crystal	method	remark	energy of reaction with all species adsorbed separately [eV]
CH2CH(a) → CH2(a) + CH(a) on the nickel (111) surface	rev-vdW-DF2	not checked against measurements	0.02